Simulation summary

compound; symmetry; system; functional; remark; quadrupole interaction constant eQV_zz/h for zirconium-91 [MHz]
ordered Hf0.5Zr0.5O2; No. 7; aluminum-tungsten pair (Al_Zr–W_Hf), polar orthorhombic phase, Hf and Zr in alternate (001) planes, charge -3, spin 1, about C1 symmetry, nucleus: Zr with 7 O at 2.06 to 2.45 Å and 1 W at 2.77 Å, 2.77 Å from the atom with the most spin; PBEsol on HSE06 geometries; not checked against measurements; 30.7
monoclinic ZrO2; P21/c; C on O's site next to Ti on Zr's site, charge -1, spin 1/2, on the O site with 4 Zr at a mean 2.21 Å, about C1 symmetry, nucleus: Zr with 6 O at 2.04 to 2.30 Å and 1 C at 2.35 Å, 2.35 Å from the atom with the most spin; PBEsol on HSE06 geometries; "not checked against measurements; this charge is never the stable one"; -22.1